Calculated properties

Ca2TiGeN4 [I-4], -3% uniaxial strain along [100], other dimensions held by PBEsol → average nearest-neighbour interatomic distance 1.987 Å, shortest Ge–neighbor distance in the first coordination shell 1.855 Å, maximum distance from Ge to its first-shell neighbors 1.866 Å
Co2Ni3Si10 [R-3m], +1.6% biaxial strain in the (0001) plane, other dimensions held by PBEsol → average nearest-neighbour interatomic distance 2.303 Å, shortest Ni–neighbor distance in the first coordination shell 2.316 Å, maximum distance from Ni to its first-shell neighbors 2.412 Å
GeSc2SeTe3, two-dimensional crystal, -0.5% in-plane biaxial strain by rev-vdW-DF2 → average nearest-neighbour interatomic distance 2.780 Å, separation of the outermost nuclei along the surface normal 11.06 Å, shortest Te–neighbor distance in the first coordination shell 2.773 Å, maximum distance from Te to its first-shell neighbors 3.021 Å
AuCu3-type YSn3, same cell size and shape as YIn3 by PBE → average nearest-neighbour interatomic distance 3.289 Å, average distance from the Sn site to its 12 nearest neighbors 3.289 Å
normal spinel magnesium aluminium oxide, (001)-plane biaxial strain: -1.5%, cell clamped out of plane by PBEsol → average nearest-neighbour interatomic distance 1.905 Å, shortest Al–neighbor distance in the first coordination shell 1.903 Å, maximum distance from Al to its first-shell neighbors 1.914 Å
Ga5AlN5P [Cm, No. 8], +1% [010] uniaxial strain, lateral dimensions fixed by PBE → average nearest-neighbour interatomic distance 1.995 Å, shortest N–neighbor distance in the first coordination shell 1.941 Å, maximum distance from N to its first-shell neighbors 2.097 Å
Mn2FePtZn4 [Pmmm, No. 47], +2% [100] uniaxial strain, lateral dimensions fixed by PBEsol → average nearest-neighbour interatomic distance 2.617 Å, shortest Pt–neighbor distance in the first coordination shell 2.654 Å, maximum distance from Pt to its first-shell neighbors 2.758 Å
titanium(IV) carbide [Fm-3m, No. 225], same cell size and shape as TiN by PBEsol → average nearest-neighbour interatomic distance 2.102 Å, average distance from the C site to its 6 nearest neighbors 2.102 Å
Sn3Cd3SeS2Te3 [Cm], on the lattice of Sn3Ge3SeS2Te3 by rVV10 → average nearest-neighbour interatomic distance 2.884 Å, average distance from the Cd site to its 6 nearest neighbors 2.999 Å
Cd3HgSTe3 [Pmm2, No. 25], same cell size and shape as Zn3HgSTe3 by PBEsol → average nearest-neighbour interatomic distance 2.538 Å, average distance from the Cd site to its 4 nearest neighbors 2.620 Å
TiMoAl6 [P4/mmm, No. 123], (001)-plane biaxial strain: -3.6%, cell clamped out of plane by PBEsol → average nearest-neighbour interatomic distance 2.583 Å, shortest Mo–neighbor distance in the first coordination shell 2.583 Å, maximum distance from Mo to its first-shell neighbors 2.803 Å
platinum disulphide, two-dimensional crystal by LDA → average nearest-neighbour interatomic distance 2.367 Å, separation of the outermost nuclei along the surface normal 2.432 Å, a 3.517 Å, average distance from the Pt site to its 6 nearest neighbors 2.367 Å
ordered Hf0.5Zr0.5O2 [P21/c, No. 14], +2.25% [001]/[010] shear strain by LDA → average nearest-neighbour interatomic distance 2.061 Å, shortest Hf–neighbor distance in the first coordination shell 2.048 Å, maximum distance from Hf to its first-shell neighbors 2.082 Å
LuGa2AlO6 [R3, No. 146], same cell size and shape as ScGa2AlO6 by PBEsol → average nearest-neighbour interatomic distance 1.919 Å, average distance from the Lu site to its 6 nearest neighbors 2.172 Å
MnFePt6 [P4/mmm, No. 123], same cell size and shape as MnFeNi6 by PBE → average nearest-neighbour interatomic distance 2.512 Å, average distance from the Pt site to its 12 nearest neighbors 2.516 Å
ordered Mo0.5W0.5O3 [P4mm, No. 99], (001)-plane biaxial strain: +2.25%, cell clamped out of plane by r²SCAN → average nearest-neighbour interatomic distance 1.832 Å, shortest O–neighbor distance in the first coordination shell 1.709 Å, maximum distance from O to its first-shell neighbors 1.934 Å
Mg4ZnCdO6 [Pm, No. 6], (001)-plane biaxial strain: +1%, cell clamped out of plane by r²SCAN → average nearest-neighbour interatomic distance 2.126 Å, shortest Mg–neighbor distance in the first coordination shell 2.082 Å, maximum distance from Mg to its first-shell neighbors 2.187 Å
Nb2CrSe4 [C2/m, No. 12], +2% [100] uniaxial strain, lateral dimensions fixed by PBEsol (remark: doubtful) → average nearest-neighbour interatomic distance 2.488 Å, shortest Nb–neighbor distance in the first coordination shell 2.563 Å, maximum distance from Nb to its first-shell neighbors 2.898 Å
GaSe, sheet, +0.75% biaxial strain in its plane by r²SCAN → average nearest-neighbour interatomic distance 2.457 Å, separation of the outermost nuclei along the surface normal 4.731 Å, shortest Ga–neighbor distance in the first coordination shell 2.441 Å, maximum distance from Ga to its first-shell neighbors 2.472 Å
disilicon dinitride oxide [Cmc21, No. 36], (001)-plane biaxial strain: +3%, cell clamped out of plane by PBEsol → average nearest-neighbour interatomic distance 1.691 Å, shortest Si–neighbor distance in the first coordination shell 1.657 Å, maximum distance from Si to its first-shell neighbors 1.765 Å
Co4AlGe [P-6m2, No. 187], same cell size and shape as Co4InGe by PBE → average nearest-neighbour interatomic distance 2.441 Å, average distance from the Al site to its 11 nearest neighbors 2.608 Å
BaNb2Bi2O11 [R-3m, No. 166], same cell size and shape as BaNb2V2O11 by PBE → average nearest-neighbour interatomic distance 1.993 Å, average distance from the Bi site to its 4 nearest neighbors 1.965 Å
delta-hafnium(III) nitride, (001)-plane biaxial strain: -1.5%, cell clamped out of plane by PBEsol → average nearest-neighbour interatomic distance 2.211 Å, shortest N–neighbor distance in the first coordination shell 2.211 Å, maximum distance from N to its first-shell neighbors 2.245 Å
ZrPtSi [Pnma, No. 62], +2.25% [100]/[001] shear strain by PBE → average nearest-neighbour interatomic distance 2.583 Å, shortest Zr–neighbor distance in the first coordination shell 2.757 Å, maximum distance from Zr to its first-shell neighbors 3.536 Å